Calculations on BaMg₂ (space group P6₃/mmc) with DFT-r2SCAN yield a solar absorptance of a flat surface of 32 %, a Q_LSP (−ε′/ε″) at 555 nm of 1.00, a reflectance at 555 nm of 67 %, a luminous transmittance in daylight (10 nm film) of 39 % and a reflectance contrast between polarisations at 555 nm of 5 points.
Calculations on Ca₂Pt₂Cd (space group Immm) with r2SCAN+rVV10 yield a solar absorptance of a flat surface of 45 %, a middle principal plasma frequency normalised by the highest of 0.90 and a volume-normalized absorption cross-section of a small spherical particle in water, averaged over λ = 400–700 nm of 20.8 μm² per μm³.
With DFT-r2SCAN, we obtain for Rh2B (space group Pnma) a solar absorptance of a flat surface of 36 %, a Q_LSP (−ε′/ε″) at 250 nm of 0.00, a reflectance at 250 nm of 38 %, a luminous transmittance in daylight (10 nm film) of 18 %, a reflectance contrast between polarisations at 250 nm of 8 points and a middle principal plasma frequency normalised by the highest of 0.96.
With r2SCAN+rVV10, we obtain for ordered PtGa₀.₅Al₁.₅ (space group P4̄m2) a solar absorptance of a flat surface of 19 % and a volume-normalized absorption cross-section of a small spherical particle in water, averaged over λ = 400–700 nm of 42.2 μm² per μm³.
With DFT-r2SCAN, we obtain for VWP2 (space group P63/mmc) a solar absorptance of a flat surface of 46 %, a Q_LSP (−ε′/ε″) at 633 nm of 0.00 and a reflectance at 633 nm of 50 %.
Calculations on MgPd₄Al₂Si (space group P4/mmm) with DFT-r2SCAN yield a solar absorptance of a flat surface of 29 %, a Q_LSP (−ε′/ε″) at 800 nm of 5.32, a reflectance at 800 nm of 92 %, a luminous transmittance in daylight (10 nm film) of 60 % and a reflectance contrast between polarisations at 800 nm of 5 points.
With r2SCAN+rVV10, we obtain for full-Heusler LuNi₂Sn a solar absorptance of a flat surface of 46 %, a Q_LSP (−ε′/ε″) at 633 nm of 0.32, a reflectance at 633 nm of 60 %, a luminous transmittance in daylight (10 nm film) of 34 %, a reflectance contrast between polarisations at 633 nm of 0 points and an average interband ε_2 from 800 to 2500 nm of 27.6.
With DFT-r2SCAN, we obtain for CaGaC₃ (space group P6/mmm) a solar absorptance of a flat surface of 54 %, a Q_LSP (−ε′/ε″) at 532 nm of 0.01, a reflectance at 532 nm of 45 % and a luminous transmittance in daylight (10 nm film) of 30 %.
Calculations on MgPdAl (space group Pnma) with DFT-r2SCAN yield a solar absorptance of a flat surface of 27 %, a Q_LSP (−ε′/ε″) at 300 nm of 0.57, a reflectance at 300 nm of 54 % and a luminous transmittance in daylight (10 nm film) of 32 %.
With DFT-r2SCAN, we obtain for CaMgAg (space group P6̄2m) a solar absorptance of a flat surface of 20 %, a Q_LSP (−ε′/ε″) at 350 nm of 1.26, a reflectance at 350 nm of 60 %, a luminous transmittance in daylight (10 nm film) of 46 % and a reflectance contrast between polarisations at 350 nm of 11 points.
With DFT-r2SCAN, we obtain for ZnAl (space group P4/mmm) a solar absorptance of a flat surface of 12 %, a Q_LSP (−ε′/ε″) at 633 nm of 0.48, a reflectance at 633 nm of 68 %, a luminous transmittance in daylight (10 nm film) of 9 %, a reflectance contrast between polarisations at 633 nm of 9 points and a middle principal plasma frequency normalised by the highest of 1.
Calculations on Mg₃NiPd₂Sn₃ (space group I4̄m2) with DFT-r2SCAN yield a solar absorptance of a flat surface of 26 %, a Q_LSP (−ε′/ε″) at 633 nm of 1.64, a reflectance at 633 nm of 74 %, a luminous transmittance in daylight (10 nm film) of 53 %, a reflectance contrast between polarisations at 633 nm of 1 points and an average interband ε_2 from 800 to 2500 nm of 21.8.
Calculations on Na6HgCd (space group Fm-3m) with DFT-r2SCAN yield a solar absorptance of a flat surface of 18 %, a Q_LSP (−ε′/ε″) at 555 nm of 2.89, a reflectance at 555 nm of 82 %, a luminous transmittance in daylight (10 nm film) of 58 %, a reflectance contrast between polarisations at 555 nm of 0 points and a middle principal plasma frequency normalised by the highest of 1.
With DFT-r2SCAN, we obtain for MgAl₆Si₄ (space group R3̄c) a solar absorptance of a flat surface of 18 %, a Q_LSP (−ε′/ε″) at 350 nm of 1.58, a reflectance at 350 nm of 78 %, a luminous transmittance in daylight (10 nm film) of 9 %, a reflectance contrast between polarisations at 350 nm of 8 points and a middle principal plasma frequency normalised by the highest of 1.
With DFT-r2SCAN, we obtain for CaYNi₂As₂ (space group P6₃/mmc) a solar absorptance of a flat surface of 53 %, a Q_LSP (−ε′/ε″) at 633 nm of 0.00, a reflectance at 633 nm of 42 %, a luminous transmittance in daylight (10 nm film) of 38 %, a reflectance contrast between polarisations at 633 nm of 1 points and an average interband ε_2 from 800 to 2500 nm of 21.7.
With DFT-r2SCAN, we obtain for ScGa₃Al₂ (space group P3̄m1) a solar absorptance of a flat surface of 23 %, a Q_LSP (−ε′/ε″) at 633 nm of 0.65, a reflectance at 633 nm of 76 %, a luminous transmittance in daylight (10 nm film) of 10 %, a reflectance contrast between polarisations at 633 nm of 1 points and a middle principal plasma frequency normalised by the highest of 1.